First-principles data

| formula | case | functional | remark | result |
|---|---|---|---|---|
| (111) slab in vacuum with 3 cation layers cleaved from bulk cubic HfO₂ (space group P4̄3m) | both faces clean, not allowed to lower its symmetry | one-shot HSE06 on r²SCAN+rVV10 orbitals and geometries | this method missed its lab check; keeps its phase only while its symmetry is held; the k-mesh can miss a band edge | ionisation energy (from the bulk band edge, face with the higher vacuum level) 8.43 eV; ionisation energy (from the bulk band edge, face with the lower vacuum level) 8.40 eV |
| (2̄01)-oriented freestanding β-Ga₂O₃ (C2/m) film 6 cation layers thick | indices defined for lattice constants 12.2, 3.0, 5.8 Å, nothing adsorbed | one-shot HSE06 on r²SCAN+rVV10 orbitals and geometries | not checked against measurements; the k-mesh can miss a band edge | ionisation energy (mean of both faces) 8.87 eV; electron affinity (mean of both faces) 4.77 eV; calculated band gap (counting any surface states) 4.09 eV |
| unsupported (101) nanosheet comprising 8 cationic layers of orthorhombic Pca21-ZrO₂ | polar axis along c, clean surfaces | one-shot HSE06 on r²SCAN+rVV10 orbitals and geometries | not checked against measurements; it may have no barrier to the lower form; only metastable; the k-mesh can miss a band edge | ionisation energy (polarization's positive face) 5.70 eV; ionisation energy (polarization's negative face) 7.38 eV; electron affinity (polarization's positive face) 1.86 eV; electron affinity (polarization's negative face) 3.54 eV; calculated band gap (counting any surface states) 3.84 eV |
| unsupported 7-cation-layer Hf₀.₅Zr₀.₅O₂ (011) slab cleaved from the monoclinic P21/c phase | alternating Hf/Zr atomic layers, clean surfaces | r²SCAN+rVV10 | not checked against measurements; the k-mesh can miss a band edge | ionisation energy (face with the higher vacuum level) 6.43 eV; ionisation energy (face with the lower vacuum level) 6.03 eV; electron affinity (face with the higher vacuum level) 2.47 eV; electron affinity (face with the lower vacuum level) 2.07 eV; calculated band gap (counting any surface states) 3.95 eV |